First-principles data

[HSE06] CuAgSi4P6 (Cm) (remark: doubtful: it includes the strain energy of another functional's geometry): formation energy referenced to the Imm2 phases of CuSi₂P₃ and AgSi₂P₃ = 8.232 meV/atom